Simulation summary

the insertion of AlF into H3Si-SnH3; CCSD(T) at the basis limit; energy barrier of the insertion reaction: 102.12 kJ mol⁻¹; energy change of the reaction: -66.81 kJ mol⁻¹
insertion of SiHCl into the H3Si–SiH2Cl bond; MP2 (Psi4, basis: jun-cc-pV(Q+d)Z); energy barrier of the insertion reaction: -1.17 kJ mol⁻¹
H3Si–Cl bond insertion by BBr; CCSD(T) at the basis limit; energy barrier of the insertion reaction: 28.56 kJ mol⁻¹; energy change of the reaction: -236.71 kJ mol⁻¹
insertion of SiH2 into the H3C–SiH3 bond; MP2 (Psi4); energy barrier of the insertion reaction: 40.72 kJ mol⁻¹
insertion of P(OH) into the H3Si–SiH3 bond; CCSD(T) at the basis limit; energy barrier of the insertion reaction: 2.13 kJ mol⁻¹; energy change of the reaction: -270.65 kJ mol⁻¹; S–T gap of the attacking species: -62.76 kJ mol⁻¹
insertion of Al(SiH3) into the H3Si–SiH2F bond; ωB97M-V (Psi4); energy barrier of the insertion reaction: 18.22 kJ mol⁻¹
the insertion of GeH2 into H3Si-GeH3; CCSD(T) (PySCF, basis: cc-pV(T+d)Z); energy barrier of the insertion reaction: 18.36 kJ mol⁻¹
insertion of SiCl(OH) into the H3Si–SiH3 bond; MP2 (PySCF); energy barrier of the insertion reaction: 98.91 kJ mol⁻¹
insertion of BF into the H3Si–NH2 bond; ωB97M-V (PySCF, def2-TZVPD); energy barrier of the insertion reaction: 24.03 kJ mol⁻¹
the insertion of AlH into H3CH2Si-OH; MP2 (PySCF); energy barrier of the insertion reaction: 15.73 kJ mol⁻¹
insertion of P(NH2) into the H3Si–SiH3 bond; CCSD(T) at the basis limit; energy barrier of the insertion reaction: 11.36 kJ mol⁻¹; energy change of the reaction: -215.20 kJ mol⁻¹; S–T gap of the attacking species: 1.18 kJ mol⁻¹
the insertion of Ga(CH3) into H3Si-SiH3; CCSD(T) at the basis limit; energy barrier of the insertion reaction: 95.20 kJ mol⁻¹; energy change of the reaction: -80.48 kJ mol⁻¹; S–T gap of the attacking species: 222.51 kJ mol⁻¹
insertion of SnHCl into the H3Si–PH2 bond; ωB97M-V (PySCF); energy barrier of the insertion reaction: 93.98 kJ mol⁻¹
the insertion of Al(CH3) into H3CH2Si-NH2; CCSD(T) at the basis limit; energy barrier of the insertion reaction: 38.86 kJ mol⁻¹; energy change of the reaction: -151.04 kJ mol⁻¹
the insertion of CF2 into H3Si-Br; CCSD(T) (Psi4, basis: cc-pV(T+d)Z); energy barrier of the insertion reaction: 47.80 kJ mol⁻¹
insertion of Al(CH3) into the H3Si–SiH2OH bond; CCSD(T) (Psi4, basis: cc-pV(T+d)Z); energy barrier of the insertion reaction: 67.78 kJ mol⁻¹